Calculated properties

According to PBEsol, triclinic Au2HPSe4 (P1) has a volume of 22.8 Å³/atom.
At the PET-OMat-S (machine-learned potential) level, tetragonal Ag3Ti2 (P4/nmm) (remark: without LO-TO splitting) shows a top optical phonon of 269 cm-1.
At the PBEsol level, WPt2S4Te2 (C2/m) shows an energy of formation of -0.21 eV/atom.
At the r²SCAN level, trigonal Cu2Au7 (P-31m) shows an energy of formation of 0.00 eV/atom.
According to mTASK, trigonal Hg3Cd3SSe5 (P3m1) has a mean electron mass of 0.08 m_e.
According to PBEsol, orthorhombic CoW5 (Cmmm) (-2.25% strain along [100], no Poisson relaxation) has a net moment of 0.25 μB/atom.
At the r²SCAN level, tetragonal Hg2CdMgSe4 (P4mm) shows a density of 7.691 g/cm³, a mean distance to the nearest neighbour of 2.788 Å, a lattice constant a of 3.966 Å, a lattice constant c of 11.72 Å and a mean distance from the Se site to its 6 nearest neighbours of 2.847 Å.
According to PBEsol, trigonal Cu7Ni5 (P3m1) (+1.2% biaxial strain parallel to (0001)) has a calculated band gap of 0.00 eV.